First-principles data

argutite (germanium oxide), diffusion of the Zr_Ge-V_Ge complex, path: the lowest for long-range travel along one line, charge -4
functional: HSE06
remark: a rival form or path lies close; not checked against measurements
lowest eigenvalue of the saddle-point elastic dipole tensor relative to the orientation-averaged ground state (positive for lattice expansion): -9.8 eV
intermediate principal component of the activation elastic dipole, saddle point minus orientation-averaged ground state (positive if it expands the crystal): -1.3 eV
maximum eigenvalue of the elastic dipole difference P_saddle − ⟨P_gs⟩, with ⟨ ⟩ the average over orientations (positive = expansive): 25.8 eV